Simulation summary

Formula	Symmetry	Case	Method	Remark	Result
VGaO2 (vanadium gallium oxide)	R-3m	-	HSE06	doubtful: it includes the strain energy of another functional's geometry	formation energy -1.69 eV/atom
PtTe (platinum telluride)	P4_2/mmc	(101) surface, 6.8 Å slab	HSE06	doubtful: it includes the strain energy of another functional's geometry	surface energy 0.60 J/m2
ScPdSn	P-62c	neutral Pd vacancy (10-fold site), 36-atom cell	AM05	-	density of states within about 0.4 eV of the Fermi level 0.451 states/eV per atom
Ga2AlB3As6	P1	P_As center (site 5 of 6), 1 out of 24	PBEsol	doubtful: the cell isn't fully relaxed	substitution energy -0.37 eV
CaAuAgIn intermetallic	F-43m	Ag_In^{0} center, 32-site supercell, all Δμ = 0 relative to the elemental phases	optPBE-vdW	doubtful: it includes the strain energy of another functional's geometry	formation energy 0.26 eV
MgH2OCl2	Pnma	(001) surface, 16.9 Å slab	HSE12	-	calculated smallest direct gap 3.736 eV
Sr3Zn2Sn4	C2/m	(010) surface, 9.3 Å film	r2SCAN	-	surface energy 0.67 J/m2
MnCoGe (manganese cobalt germanide)	P6_3/mmc	(10-10) surface, 13.9 Å slab	LDA	-	density of states within about 0.2 eV of the Fermi level 0.885 states/eV per atom; spin polarisation near the Fermi level -14.40 %; largest spin moment on one atom 2.639 μB
zinc molybdenum oxide	P2/c	Ge_O center (2-fold site), with 6.25% germanium	r2SCAN	-	net spin moment of the cell 2 μB
W2Mo3S9Se	-	neutral S vacancy (site 6 of 9) in a sheet, 30-atom cell, from the pure elements	r2SCAN	-	formation energy 3.14 eV
La2YLuO4Te2	Amm2	-	PBEsol	-	formation energy -2.99 eV/atom
Zr2Zn3 intermetallic	P4/mbm	(100) surface, 9.7 Å slab	r2SCAN	-	work function 3.35 eV
tungsten dinitride	P6_422	(10-11) surface, 11.9 Å slab	optB88-vdW	-	electron affinity 5.12 eV
Lu2Cu2In intermetallic	P4/mbm	(100) surface, 3.6 Å slab	PBEsol	-	surface energy 1.48 J/m2
Cu2InAlO4	Imm2	Mg substituting for Al, 1 in 4	r2SCAN	-	lattice constant a 3.100 Å; lattice constant b 22.77 Å; lattice constant c 5.415 Å; mean distance from the doped site to its 6 nearest neighbours 2.093 Å; change in volume per atom 1.567 %
WTiMo2S8	Pmm2	-	HISS	-	density of states within about 0.4 eV of the Fermi level 0.139 states/eV per atom
MgYAuAg intermetallic	F-43m	(110) surface, 4.9 Å slab	PBEsol	-	work function 3.43 eV
La6CO5	C2/m	v_O^{0} center (site 3 of 3), cell size N_atoms = 36	optB88-vdW	-	density of states within about 0.4 eV of the Fermi level 0.458 states/eV per atom
Ba4Sn3SiGe4	P1	-	r2SCAN	-	density of states within about 0.4 eV of the Fermi level 0.143 states/eV per atom; energy of mixing from BaSiGe and BaSnGe in the P2/c structure 9.783 meV/atom
MgSc2HfO6	R3	-	PBEsol0	-	calculated widest gap near the Fermi level 7.072 eV; calculated gap between filled and empty levels 7.072 eV
Hf3Zr2SSe9	Cm	2D sheet, 1 monolayer	r2SCAN+rVV10	doubtful: it includes the strain energy of another functional's geometry	formation energy -1.51 eV/atom
Co8Fe3Ru3Ni2 intermetallic	Fmm2	-	SevenNet-l3i5 (machine-learned potential)	doubtful: the cell and its end members may not have kept one structure	energy of mixing from Co4Fe3Ni and Co4Ru3Ni in the P-4m2 structure 13.18 meV/atom
In2Ga2S3Te	Pm	Pb_In center (6-fold site), 1 out of 8	HSE06	-	calculated gap between filled and empty levels 0.559 eV; net spin moment of the cell 1 μB; largest spin moment on one atom 0.163 μB
ZrSnPtS6	Cm	sheet, 2 layers	rVV10	-	electron effective mass 1.56 m_e
ScZrPtPd intermetallic	F-43m	(110) surface, 7.0 Å slab	HSE06	doubtful	work function 3.63 eV
CsRbCd2SbAs	Imm2	-	r2SCAN	-	bulk modulus 20 GPa
Cu5Ge (copper germanide)	Cmmm	(100) surface, 7.3 Å slab	r2SCAN-L	doubtful: it includes the strain energy of another functional's geometry	surface energy 1.28 J/m2
chalcopyrite zinc tin diarsenide	-	Ta_Zn center, with 10% tantalum	HSE06	-	net spin moment of the cell 1 μB; largest spin moment on one atom 0.554 μB
Ru7IrSi8 (ruthenium iridium silicide)	Fmmm	v_Ru^{0} center (site 2 of 3), cell size N_atoms = 32	optB88-vdW	doubtful	density of states within about 0.4 eV of the Fermi level 0.200 states/eV per atom
HgZn2STe2	P3m1	S_Te^{0} center (next to 3 Hg and 1 Zn), 24-site supercell, all Δμ = 0 relative to the elemental phases	HSE06	doubtful: it includes the strain energy of another functional's geometry	formation energy -0.37 eV
Cd3Zn2Te3Se2	Cm	-	HSE06	-	formation energy -0.66 eV/atom
Pt10GeSi4	C2/m	(110) surface, 10.7 Å slab	r2SCAN	-	mean distance to the nearest neighbour 2.398 Å; distance between the film's outermost nuclei 9.655 Å; shortest distance between two atoms 2.319 Å